Calculated properties

| formula | space group | system | method | remark | result | expt. |
|---|---|---|---|---|---|---|
| GeSi11 | Cm | neutral Si vacancy (site 9 of 11), 36-atom cell | HSE03 | - | largest single-site spin moment (m_max) 0.199 Bohr magnetons | - |
| MoSTe | R3m, no. 160 | 2D sheet, 1L | HSE06@PBE | doubtful | ionization energy 4.60 eV | - |
| NiRuSi4 | P4/mmm, no. 123 | Pd dopant on a Ru site (Pd_Ru), sublattice concentration 1/4 | GGA-PBEsol | - | DOS near E_F (about ±0.4 eV) 0.275 states/eV per atom | - |
| BiI3-type vanadium(III) bromide | - | 2D sheet, number of layers: 2 | HSE06 hybrid DFT | - | largest single-site spin moment (m_max) 1.909 Bohr magnetons | - |
| Al2ScGaN4 | Pm, no. 6 | - | GGA-PBE | doubtful: the cell and its end members may not have kept one structure | E_mix (ref. GaAl3N4 and GaSc3N4, both Pm) 58.30 meV/atom | - |
| face-centered cubic cobalt | - | Sn on a lattice site (Sn_Co), sublattice concentration 1/27 | SevenNet-l3i5 (machine-learned potential) | - | substitution energy 0.50 eV | - |
| IGZO | R3m, no. 160 | neutral antisite In on the Ga sublattice (In_Ga), 28-atom simulation cell, with respect to the elemental phases | GGA-PBE | - | defect formation energy 1.25 eV | - |
| ordered AlAs0.25Sb0.75 | Cm, no. 8 | (010) surface, film thickness 10.7 Å | GGA-PBEsol | - | average nearest-neighbour interatomic distance 2.554 angstrom; separation of the film's two opposite outermost atomic planes 9.256 angstrom; separation of the closest pair of atoms 2.430 angstrom | - |
| Sc2InN3 | I4/mmm | (110) surface, 9.1 Å film | SevenNet-0 (machine-learned potential) | - | E_surf 0.87 J m⁻² | - |
| ordered W0.4Mo0.6N | P-6m2, no. 187 | - | TPSS | - | DOS near E_F (about ±0.4 eV) 0.573 states/eV per atom | - |
| CoIrRu | P3m1, no. 156 | (11-20) surface, film thickness 5.3 Å | DFT-LDA | - | net magnetization 0.44 μB per atom | - |
| VZrTi2Ge2Si6 | C222, no. 21 | - | GGA-PBEsol | - | ρ 5.268 g cm⁻³; average nearest-neighbour interatomic distance 2.559 angstrom; lattice parameter a 4.829 angstrom; length of lattice vector b 8.633 angstrom; unit-cell parameter c 8.343 angstrom; avg. distance from V to its 10 NNs 2.655 angstrom | - |
| zirconium silicon telluride | P4/nmm, no. 129 | (100) surface, film thickness 9.2 Å | GGA-PBE | - | electron work function 4.37 eV | - |
| ordered ZnSe0.5S0.5 | P3m1, no. 156 | (11-20) surface, film thickness 5.8 Å | GGA-PBEsol | - | E_vac − E_CBM 3.52 eV | - |
| cubic strontium stannate | - | - | GGA-PBE | - | lattice parameter a 4.108 angstrom; ρ 6.091 g cm⁻³; average nearest-neighbour interatomic distance 2.224 angstrom; avg. distance from Sr to its 12 NNs 2.905 angstrom | SrSnO3 (perovskite, Pnma): density = 6.434 g/cm³ (from unit-cell volume) |
| TaS2 | - | sheet | GGA-PBE | - | electron work function 5.94 eV | - |
| Mg2Ca | - | (10-10)-oriented slab, thickness of about 11 Å, with substitution of the outermost Ca by Ba | GGA-PBEsol | - | electron work function 2.52 eV | - |
| AuCu3-type Sn3Y | - | (111) surface, film thickness 5.4 Å | r2SCAN meta-GGA | - | electron work function 4.02 eV | - |
| ordered Cd0.5Zn0.5O | P3m1, no. 156 | (11-20) surface, film thickness 8.4 Å | r2SCAN meta-GGA | - | computed minimum direct band gap 1.061 eV | - |
| rutile titanium dioxide | - | (001) surface, film thickness 7.4 Å | HSE06 hybrid DFT | - | computed electronic band gap 3.08 eV | bulk TiO2 (rutile, P42/mnm): band gap = 3.0 eV (direct) |
| pyrochlore La2Hf2O7 | Fd-3m | - | HSE06 hybrid DFT | - | computed electronic band gap 5.93 eV | La2Hf2O7 (pyrochlore, Fd-3m): optical gap = 5.55 eV (film, indirect, annealed at 950 C, transmittance Tauc plot) |
| Ga3PAsSb | P3m1 | neutral As vacancy, 24-atom cell | revPBE | - | DOS near E_F (about ±0.4 eV) 0.213 states/eV per atom | - |
| ReMoS4 | Cm, no. 8 | 2D sheet, 1L | PBE+D3(BJ) | - | electron work function 4.48 eV | - |
| gamma-stannous fluoride | - | In dopant on a Sn site (In_Sn), dopant: In, 25% | PBE0@PBE | doubtful | computed largest energy gap near the Fermi level 2.003 eV | - |
| AlGaLi2O4 | C2/m, no. 12 | - | GGA-PBEsol | - | V/N 8.4 Å³/atom | - |
| ordered CdSe0.5Te0.5 | R3m, no. 160 | (11-20) surface, film thickness 6.7 Å | GGA-PBE | - | ionization energy 5.39 eV | - |
| cubic double perovskite OsNaBa2O6 | - | Cs dopant on a Ba site (Cs_Ba), sublattice concentration 1/8 | r2SCAN meta-GGA | doubtful: it includes the strain energy of another functional's geometry | substitution energy 3.53 eV | - |
| Al5Cu3Ru2 | C2/m, no. 12 | Ge dopant on an Al site (Ge_Al) (next to 6 Al, 4 Cu and 4 Ru), dopant: Ge, 10% | GGA-PBEsol | - | DOS near E_F (about ±0.4 eV) 0.308 states/eV per atom | - |
| CdPbSSe | R3m, no. 160 | (11-20) surface, film thickness 4.0 Å | DFT-LDA | - | ionization energy 5.27 eV | - |
| iron(III) bromide | R-3, no. 148 | - | rev-vdW-DF2 | - | lattice parameter a 6.394 angstrom; unit-cell parameter c 18.29 angstrom; ρ 4.547 g cm⁻³; average nearest-neighbour interatomic distance 2.543 angstrom; average layer spacing d_avg 6.097 angstrom | a = 6.42, c = 18.4 Å (α-TiCl3 type, X-ray diffraction), density = 4.5 g/cm³ (hexagonal) |
| Co2Ag2Al3 | Cm | (010) surface, 4.3 Å film | GGA-PBE | - | average nearest-neighbour interatomic distance 2.441 angstrom; separation of the film's two opposite outermost atomic planes 3.087 angstrom; separation of the closest pair of atoms 2.156 angstrom | - |
| ordered Al0.25Ga0.75N | Pm-3m, no. 221 | - | CHGNet 0.3.0 (machine-learned potential) | - | V/N 9.5 Å³/atom | - |